Calculated properties

formula & space group & case & functional & remark & result \\
\hline
gas-phase dissociative electron attachment e⁻ + 1-C4F8 → CF3CFCFCF2 + F⁻ & - & parent molecule: octafluoro-1-butene & PBE0-D3(BJ)//ωB97X-D3(BJ) & not checked against measurements & thermodynamic threshold energy at 0 K 1.07 eV \\
bridged organosilica glass (SiCOH) with 25% CH2 and 75% O bridges (simulated as Si32C16O48H32) & - & reaction Si-O + HBr → Si-Br + H-O of one molecule with one Si-O bond, attack on Si bonded to 4 O, cleaving one typical 1.62 Å bond to O that bridges 2 Si at 144° & transition-state theory on r2SCAN+rVV10 & not checked against measurements; the glass is a bond-switching model; may be several orders of magnitude too high; the attacked bond doesn't fully break; no tunnelling or back reaction & log10 of the reaction rate constant k in s⁻¹ at 25 °C, starting from the molecular precursor state beside the bond -9.7; decadic logarithm of the rate in s⁻¹, normalised per bond, with the dissolved molecules in equilibrium with 1 bar of gas at 25 °C -21.7 \\
gas-phase dissociative ionization e⁻ + GaCl2(OiPr) → GaCl2⁺ + OiPr + 2 e⁻ & - & - & r2SCAN-D4//ωB97X-D3(BJ) & not checked against measurements & thermodynamic threshold energy at 0 K 11.79 eV \\
free-standing SnO2 in the rutile structure (P42/mnm, (100) slab, thickness = 6 cation layers) & - & (2×1) cell, 2 NH3(ads)/30 Å² on each side & r2SCAN+rVV10 & not checked against measurements; sensitive to the arrangement of H & abs(E_vac(top face) − E_vac(bottom face)) 0.00 eV; IP − IP_bare (each from the bulk valence band edge and averaged over both faces) -3.50 eV \\
interstitial H near the a-Al2O3/a-InGa3Zn2O8 interface & - & host a-Al2O3, depth from interface 2: 5.7 Å, bonded neighbors: 1 O at q = +1, 2 Al at q = -1 & TASK & one site in one model; one charge is only metastable; the same calculation in HSE06 missed its lab check & (+1/0) charge transition level above the a-InGa3Zn2O8 VBM 4.89 eV \\
(0001)-oriented WZ Al0.67Sc0.33N between two shorted SrNbO3(001) electrodes terminated by SrO planes & - & 8 cation planes thick, ordered alloy with zigzag chains of the rarer cation, cubic perovskite SrNbO3 strained to fit the film, abrupt single-domain model, at the interface that the polarization points away from & r2SCAN+rVV10 & not checked against measurements; an electrode reconstructed & interlayer spacing between the last cation layer of the film and the first electrode layer 2.92 angstrom; Δz_buckling (first electrode layer) 0.60 angstrom; electrode Bader charge (half nearest the interface) 2.77 e/nm²; mean Bader charge q_Bader of the film's outermost N -2.15 e; z(outermost N) − z(outermost cations) in the film (z pointing outward) 0.73 angstrom \\
reaction Ir(MeCp)(cod)* → Ir(cod)* + (MeCp)* on Ir(111) & - & cod: 1,5-cyclooctadiene & optB88-vdW//rev-vdW-DF2 & the same calculation in rev-vdW-DF2 missed its lab check; the saddle is mainly another motion than the bond's breaking & transition-state energy relative to the adsorbed reactant 0.83 eV; apparent activation energy relative to the gas-phase reactant -0.53 eV \\
the reaction CH2C* → CHC* + H* on Ni(111) & - & - & RPBE//rev-vdW-DF2 & - & transition-state energy relative to the adsorbed reactant 1.01 eV \\
gas-phase ligand-exchange TS for SiCl4 + SiH4 → SiHCl3 + SiH3Cl & - & on the S = 0 spin surface & ωB97X-D3(BJ) & - & d(Si–Cl) of the forming bond 2.37 angstrom; Mayer bond order of the forming Si-Cl bond 0.56 \\
defect complex of an oxygen vacancy and an added sulfur atom near the a-Al2O3/a-InGaZn4O7 heterointerface & - & 0.2 Å deep in a-Al2O3, measured from interface 1 & HSE06 & one site in one model; this method missed its lab check & a_iso (33S, atom with the most spin, q = +1) 41.2 MHz \\
ZnO & - & Li_i, defects of charge +1, no scattering by free electrons or holes, mean over crystal directions & HSE06 (partly with r2SCAN force constants) + T-matrix and Boltzmann transport & the same calculation in r2SCAN missed its lab check on dopants that give free carriers; the defect's scattering is probably a little low & defect density required to reduce the lattice thermal conductivity by 10% at 300 K 3.6e+19 cm⁻³; defect density required to reduce the lattice thermal conductivity by 50% at 300 K 5.5e+20 cm⁻³ \\
diamond cubic Si & Fd-3m & interstitial C, in its lowest form at each charge & HSE06 & - & lowest eigenvalue of the elastic dipole tensor in charge state -1, with the Fermi level at the VBM (positive for lattice expansion) -6.5 eV; intermediate principal value of the force dipole tensor (elastic dipole, positive for dilation of the crystal) in the -1 charge state, EF at the valence band top 2.5 eV; largest eigenvalue of the defect force-dipole tensor at charge -1, with the Fermi level at the valence band edge (positive when the defect expands the lattice) 14.9 eV \\
amorphous InGaZnO4 of low density (5.24 g/cm³) & - & O atom (bonded to 1 In and 2 Zn; 3.61 Å from the defect) at an O vacancy (charge +2; the missing O was bonded to 1 Ga and 3 Zn; nearest metals Zn at 1.8 Å, Ga at 2.0 Å, Zn at 2.8 Å, Zn at 2.8 Å and In at 3.5 Å) & r2SCAN & not checked against measurements; a learned potential made the glass; includes a lasting rearrangement of the glass; without the cell's charged background, about 0.2 eV higher per unit of positive charge; with the core hole its sign may differ & O 1s binding energy shift without final-state effects, relative to the O average in the defect-free film -0.72 eV; change in the atom's initial-state O 1s binding energy on introducing the defect 0.03 eV \\
the reaction AlI* + H* → Al* + HI* on Mo(321) & - & - & rev-vdW-DF2 & this method puts whole depositions too far uphill & ΔrE for separately adsorbed species 2.10 eV \\
amorphous HfO2 with 6.7 OH/nm² & - & reaction O-H* + Ru(EtCp)2 → O-Ru(EtCp)* + EtCpH (Ru(EtCp)2 = bis(ethylcyclopentadienyl)ruthenium) at a full inhibitor layer of (dimethylamino)trimethylsilane (bound by SiMe3(NMe2) + H* → SiC3H9* + C2H7N; 2.5 per nm²), less one molecule per cell,, at a gas pressure of 10 Pa, in a 1.19 nm² simulation cell & transition-state theory on rev-vdW-DF2//r2SCAN+rVV10 & not checked against measurements; from a constrained structure, not a true saddle; one patch of a glass that a learned potential made; with estimated vibrations & log10 of net reaction events per site per second at 150 °C, disregarding competing reactions -20.0; log10 of net reaction events per site per second at 250 °C, disregarding competing reactions -16.6; log10 of net reaction events per site per second at 350 °C, disregarding competing reactions -14.2 \\
layered hexagonal AlN doped with 33.3 cat% Gd, held flat & - & epitaxially strained to the (0001) plane of the wurtzite phase at +2% biaxial strain, single Al32Gd16N48 SQS & r2SCAN & not checked against measurements & relative energy with respect to the wurtzite film 280.5 meV per formula unit \\